Calculated properties

At the GGA-PBEsol level, MnSn2 in I4/mcm shows an average linear CTE at 300 K from full quasi-harmonic PBEsol calculations of 19.5 10⁻⁶/K and a fraction of the positive contribution to thermal expansion canceled by modes with negative Grüneisen parameters at 300 K (PBEsol) of 0.00 %.